r2SCAN predicts that (111) cleavage through a layer of substitutional Bi on Cu sites in copper (Fm-3m, cubic) (Bi areal density 2.01 nm⁻², i.e. 1 per 9 in-plane primitive cells, uncharged cell, interlayer spacing 2.06 Å at the cut) (remark: not checked against measurements) has a change in work of separation per Bi solute atom vs. the undoped crystal, without surface relaxation of -1.84 eV, a peak tensile stress in unrelaxed cleavage of 18.2 GPa and a relative change in cohesive strength (peak traction) vs. the pure crystal of -18.2 %.